third intermediate in the aqueous cleavage of the Si-Si bond of SiH2(NH2)-SiH3 (a cluster model of silicon-rich nitride) by HF2⁻, 3 further explicit waters, etchant at 1 mol/L, associative path; at this point: with the bond broken and a new group on the center by B3LYP-D4/C-PCM -> Si-Si distance (bond to the leaving group) 4.732 Å